{"formula": "ScInAl2N4", "sg": "P-4m2", "case": "+1.6% biaxial strain in the (001) plane", "xc": "r²SCAN", "strain perpendicular to the (001) plane [%]": -2.090}
{"formula": "Cr2Mn3Al intermetallic", "sg": "P4/mmm, no. 123", "case": "ε_biax = +1.5% in the (001) plane", "xc": "r²SCAN", "strain perpendicular to the (001) plane [%]": -0.922}
{"formula": "CoPd3", "sg": "P4/mmm", "case": "-2% biaxial strain in the (001) plane", "xc": "GGA-PBEsol", "strain perpendicular to the (001) plane [%]": 2.562}
{"formula": "NaLiCdTiO4", "sg": "I-4, no. 82", "case": "ε_biax = +1.5% in the (001) plane", "xc": "r²SCAN", "strain perpendicular to the (001) plane [%]": -2.949}
{"formula": "Be2SnGeP4", "sg": "I-4, no. 82", "case": "ε_biax = -0.5% in the (001) plane", "xc": "HSE", "strain perpendicular to the (001) plane [%]": 0.361}
{"formula": "Si5C3Ge2", "sg": "I-4m2, no. 119", "case": "ε_biax = -1.6% in the (001) plane", "xc": "GGA-PBEsol", "strain perpendicular to the (001) plane [%]": 1.312}
{"formula": "Zn3SSe2", "sg": "I-4m2, no. 119", "case": "ε_biax = +0.8% in the (001) plane", "xc": "r²SCAN", "strain perpendicular to the (001) plane [%]": -0.965}
{"formula": "WMoSn intermetallic", "sg": "I4/mmm, no. 139", "case": "ε_biax = -0.5% in the (001) plane", "xc": "r²SCAN", "strain perpendicular to the (001) plane [%]": 0.387}
{"formula": "LaFeGe3", "sg": "I4mm", "case": "-0.75% biaxial strain in the (001) plane", "xc": "r²SCAN", "strain perpendicular to the (001) plane [%]": 0.578}
{"formula": "La4Pd3O8", "sg": "I4/mmm", "case": "+1.6% biaxial strain in the (001) plane", "xc": "r²SCAN", "strain perpendicular to the (001) plane [%]": -0.869}
{"formula": "lanthanum iron aluminum oxide (La2FeAlO6)", "sg": "I4/m, no. 87", "case": "ε_biax = +3% in the (001) plane", "xc": "HSE", "remark": "not the ground state", "strain perpendicular to the (001) plane [%]": -2.082}
{"formula": "barium ruthenium arsenide (BaRuAs)", "sg": "P4/nmm, no. 129", "case": "ε_biax = -1% in the (001) plane", "xc": "r²SCAN", "strain perpendicular to the (001) plane [%]": 0.727}
{"formula": "V8Au intermetallic", "sg": "I4/mmm, no. 139", "case": "ε_biax = +1% in the (001) plane", "xc": "r²SCAN", "strain perpendicular to the (001) plane [%]": -1.034}
{"formula": "MgPt2In", "sg": "I4/mmm", "case": "-1.5% biaxial strain in the (001) plane", "xc": "r²SCAN", "strain perpendicular to the (001) plane [%]": 1.538}
{"formula": "ZnAlBO4", "sg": "I-4, no. 82", "case": "ε_biax = +0.8% in the (001) plane", "xc": "r²SCAN", "strain perpendicular to the (001) plane [%]": -1.042}
{"formula": "La2Zn2AsSbO2", "sg": "P4mm, no. 99", "case": "ε_biax = +1.6% in the (001) plane", "xc": "HSE", "strain perpendicular to the (001) plane [%]": -1.432}
{"formula": "ScSnTe", "sg": "P4/nmm", "case": "-1% biaxial strain in the (001) plane", "xc": "GGA-PBEsol", "strain perpendicular to the (001) plane [%]": 0.597}
{"formula": "indium gallium aluminum arsenide (In2Ga2AlAs5)", "sg": "I-4m2, no. 119", "case": "ε_biax = +1.6% in the (001) plane", "xc": "HSE", "strain perpendicular to the (001) plane [%]": -1.539}
{"formula": "silver aluminium diselenide", "sg": "P-4m2, no. 115", "case": "ε_biax = -1.2% in the (001) plane", "xc": "r²SCAN", "strain perpendicular to the (001) plane [%]": 1.417}
{"formula": "ordered Sn0.125Ge0.75Si0.125", "sg": "I-4, no. 82", "case": "ε_biax = +1% in the (001) plane", "xc": "r²SCAN", "strain perpendicular to the (001) plane [%]": -0.738}
{"formula": "AgCu2AsTe4", "sg": "I-42m, no. 121", "case": "ε_biax = +1.6% in the (001) plane", "xc": "r²SCAN", "strain perpendicular to the (001) plane [%]": -2.148}
{"formula": "Hf3TiPd2", "sg": "P4mm", "case": "-1.6% biaxial strain in the (001) plane", "xc": "r²SCAN", "strain perpendicular to the (001) plane [%]": 2.724}
{"formula": "Ta5Pd2 intermetallic", "sg": "I4/mmm, no. 139", "case": "ε_biax = +2.4% in the (001) plane", "xc": "r²SCAN", "strain perpendicular to the (001) plane [%]": -2.819}
{"formula": "dilithium oxide", "sg": "P42/mnm, no. 136", "case": "ε_biax = +3% in the (001) plane", "xc": "GGA-PBEsol", "strain perpendicular to the (001) plane [%]": -1.115}